Computed values

Within r²SCAN, CoNiAl2 (Pmma) (-1% biaxial strain in the (010) plane) is found to have a cell parameter a of 4.000 Å, a lattice constant b of 2.843 Å, a lattice parameter c of 8.018 Å, a ρ of 6.250 g/cm^3, a mean nearest-neighbor separation of 2.447 Å and a distance from cobalt to the closest atom in its first coordination shell of 2.442 Å.
Sc5SeS4 (Immm) (-1.5% uniaxial strain along [100]) was studied in HSEsol, where its electronic DOS in a window of about ±0.2 eV centered on the Fermi energy equals 0.421 states/eV per atom, its strain energy equals 1.066 meV atom⁻¹ and its uniaxial stress (tension positive) equals -1.410 GPa.
Ga3AlNBi3 (Pmm2) was studied in vdW-DF3-opt1, where its calculated bandgap equals 0.00 eV.
Within rVV10, RbTaCl6 (Cmme) (at 2.5 GPa) is found to have a V/N of 25.2 Å3/atom.
LaAuCu4 (F-43m) was studied in GGA-PBEsol (remark: without LO-TO splitting), where its ω_max(Γ) equals 254 cm⁻¹.
Al2PAs (R-3m) (on the lattice of Ga2PAs) was studied in PET-OMat-S+D3(BJ) (machine-learned potential), where its elastic constant C44 equals 31.07 GPa, its Poisson's ratio (Hill) equals 0.289, its isotropic aggregate VP equals 6.460 km s⁻¹, its transverse wave speed cT in a polycrystalline solid equals 3.517 km s⁻¹ and its Debye temperature from elastic wave velocities equals 417.9 K.
Within r²SCAN, RhCo3Ag3Au (P-4m2) (remark: doubtful: it relaxed to a cell whose proportions differ from the given one's by over 8%) is found to have a ΔEf of 0.28 eV per atom.
C6H14Fe2N4O4Te2 (P-1) was studied in r²SCAN+rVV10, where its ΔEf equals -0.18 eV per atom.
As2S2Se (R3m) (+0.5% biaxial strain in the (0001) plane) was studied in LAK, where its electron band mass equals 0.19 m_0.
Within mBEEF, MgLa2MoO6 (R-3) (remark: doubtful: it includes the strain energy of another functional's geometry) is found to have a ΔEf of -3.11 eV per atom.
Within r²SCAN, Ta2NbW5 (Amm2) is found to have a ΔEf of -0.09 eV per atom.
Ca2MgNi4Al3 (P-4m2) (-0.8% uniaxial strain along [001]) was studied in GGA-PBEsol (remark: doubtful), where its electronic DOS in a window of about ±0.2 eV centered on the Fermi energy equals 0.566 states/eV per atom.
Within HSE06, Cu2CdSiSSe3 (Cm) is found to have a calculated minimum direct energy gap of 1.696 eV.
Within HSE06, H4MnAs3NS6 (R3) (+1.5% biaxial strain in the (0001) plane) is found to have a maximum site-projected spin moment of 4.564 Bohr magnetons, a strain energy of 1.533 meV atom⁻¹ and an average of the two in-plane principal stresses (tension taken as positive) of 0.840 GPa.
Experiment gives As2Se3 (phase not stated) a smallest direct gap of 2.2 eV (single crystal, optical absorption and photoconduction). Within HSE06+D3(BJ), arsenic triselenide (P-3m1) is found to have a calculated minimum direct energy gap of 0.802 eV.
Within r²SCAN-L, Zr3Ga3Al2 (Pmmm) (-0.75% biaxial strain in the (100) plane) is found to have an electronic DOS in a window of about ±0.2 eV centered on the Fermi energy of 0.485 states/eV per atom, a strain energy of 1.859 meV atom⁻¹ and an average of the two in-plane principal stresses (tension taken as positive) of -1.405 GPa.